Within DFT-r2SCAN, GaBPSb (I212121) is found to have a hole mass (harmonic mean over directions) of 0.192 m_e. Within GFN1-xTB (tight binding), B₄GaN₃P₂ (#44) (remark: doubtful) is found to have a hole mass (harmonic mean over directions) of 0.690 m_e. Ge₂O₈SiSn (#12) was studied in DFT-PBEsol, where its hole mass (harmonic mean over directions) equals 1.365 m_e, its shear modulus (Hill average) equals 131.7 GPa, its Young's modulus (Hill average) equals 331.4 GPa, its Poisson's ratio (Hill average) equals 0.258 and its longitudinal speed of sound in a polycrystal equals 8.181 km/s. strontium thioaluminate (SrAl₂S₄) (#97) was studied in rev-vdW-DF2, where its hole mass (harmonic mean over directions) equals 1.347 m_e. Al₆As₅GaP₂ (#160) was studied in SCAN+rVV10, where its hole mass (harmonic mean over directions) equals 0.264 m_e. MgBe3H4F4 (C2) was studied in r2SCAN+D3(BJ)-ATM, where its hole mass (harmonic mean over directions) equals 4.097 m_e. O₄PbSr₃ (#107) was studied in r2SCAN+rVV10, where its hole mass (harmonic mean over directions) equals 0.432 m_e and its highest zone-centre vibration of the computed cell equals 443.9 cm⁻¹. Within r2SCAN+D3(BJ), In₂La₂SSe₅ (#8) is found to have a hole mass (harmonic mean over directions) of 0.687 m_e, a shear modulus (Hill average) of 14.23 GPa, a Young's modulus (Hill average) of 37.51 GPa and a Poisson's ratio (Hill average) of 0.318. Within TASK, K3H2Cl (P-3m1) (remark: doubtful) is found to have a hole mass (harmonic mean over directions) of 5.861 m_e. Cd₂GeTe₄ (#82) was studied in r2SCAN+rVV10, where its hole mass (harmonic mean over directions) equals 0.234 m_e. Within rSCAN, BaPbTe₂ (#166) is found to have a hole mass (harmonic mean over directions) of 0.413 m_e. Within r2SCAN+D3(BJ), Hf₂PtS₆ (#164) is found to have a hole mass (harmonic mean over directions) of 0.997 m_e. Cl₂HfS₄Tl₂Zr (#6) was studied in BEEF-vdW, where its hole mass (harmonic mean over directions) equals 1.357 m_e and its energy of mixing from TlHfS2Cl and TlZrS2Cl in the P21/m structure equals 0.247 meV/atom. IIrTe (#156) was studied in rev-vdW-DF2 (remark: doubtful: two programs disagree under rev-vdW-DF2), where its hole mass (harmonic mean over directions) equals 0.687 m_e. Cd₄HgSe₆Zn (#156) was studied in DFT-r2SCAN, where its hole mass (harmonic mean over directions) equals 0.223 m_e. Within TM, SbFeO3 (Pm) (remark: not the ground state; doubtful) is found to have a hole mass (harmonic mean over directions) of 1.474 m_e.